compound & space group & system & method & remark & result \\
\hline
o-HfO$_2$ & Pca2$_1$ & point defect C$_\text{O}$, on O bonded to 4 Hf at 2.18 Å on average, magnetization 0 μB per cell at charge +6 and 1 μB per cell at charge +5, not the lowest-energy form at charge +5 & DD-r2SCAN & it has rearranged away from the named sites; one charge is never the lowest (negative U); an unsure charge correction; a lower structure may be missing & transition level above valence band (+6/+5) 4.63 eV; transition level below conduction band (+6/+5) 2.24 eV \\
interstitial O near the interface of amorphous HfO2 on amorphous Al2O3 & - & 1.7 Å into the amorphous Al2O3 from interface 1, bonded to 2 Al + 1 Hf at charge +2, bonded to 3 Al at charge -2, Fermi level at the VBM of amorphous HfO2, against O2 molecules & HISS & one site in one model; its depth differs with its charge; not checked against measurements & formation energy (charge -1) 3.90 eV \\
Mo$_3$Si & Pm$\bar{3}$n & structure type Cr$_3$Si, shear plane (011), shear direction [100], other σ$_{ij}$ = 0 & r2SCAN & - & lowest phonon frequency (over a small supercell's wavevectors without the translations, negative if imaginary, at 17.5% shear strain) 3.31 THz; lowest phonon frequency (over a small supercell's wavevectors without the translations, negative if imaginary, at 24.5% shear strain) 1.84 THz \\
substitutional indium (In_Hf) near the interface in an amorphous HfO$_2$-on-InGaZnO$_4$ stack, both layers amorphous & - & at a depth of 0.4 Å in amorphous HfO$_2$ from interface 1, 6-fold coordinated by O & HISS & one site in one model; a metastable level in HSE06; not converged with the cell's size; the same calculation in HSE06 missed its lab check & transition level above valence band of amorphous InGaZnO4 (0/-1) 1.47 eV \\
amorphous SiO$_2$ structure of typical density obtained via bond-switching moves & - & reaction Si-O + HBr → Si-Br + H-O of one molecule with one Si-O bond, site selected as typical, Si–O distance 1.6 Å, first shell of 4 O for the attacked Si and 2 Si for the leaving O, Si–O–Si = 155° & PBE0-D3(BJ) on r2SCAN+rVV10 geometries & the glass is a bond-switching model & calculated gap of the cell at Γ (before the molecule comes) 8.31 eV; calculated gap of the cell at Γ (with the molecule beside it, before it reacts) 7.30 eV \\
Ru(0001), with a quarter layer of O in hcp hollows (2×2) & - & band of the skeletal bend at N bonded to two C, Hf and Ru (one mode per cell) at the reacting site after the step Hf(NMe2)4 → Hf(NMe2)3* + NMe2*, 1.0 nm² cell & rev-vdW-DF2 & not checked against measurements; the product may have lower forms & infrared intensity (per cell, field normal to the surface) 1.4 km/mol \\
SnBaO$_3$ & Pm$\bar{3}$m & cubic perovskite, uniaxial tension along [100], lateral stresses relaxed & r2SCAN & past the first instability in r2SCAN & stiffness of the softest long-wavelength acoustic wave (at 7.5% tensile strain) 66.5 GPa; stiffness of the softest long-wavelength acoustic wave (at 10% tensile strain) 55.1 GPa; stiffness of the softest long-wavelength acoustic wave (at 17.5% tensile strain) 22.5 GPa \\
amorphous InZnO_x (In/Zn = 1/1) & - & O atom (neighbours Zn at 1.90 Å (which has 4 O), Zn at 1.99 Å (5 O), In at 2.03 Å (4 O); 3.15 Å from the defect) at an O vacancy holding one H (charge +1; as H on metal; the missing O was bonded to 1 In and 2 Zn; nearest metals Zn at 1.8 Å, Zn at 1.9 Å, In at 2.4 Å, In at 3.4 Å and Zn at 3.5 Å) & r2SCAN ΔSCF & not checked against measurements; a learned potential made the glass; without the cell's charged background, about 0.2 eV higher per unit of positive charge & core-level O 1s binding-energy shift (relative to its element's mean in the defect-free film) -0.08 eV \\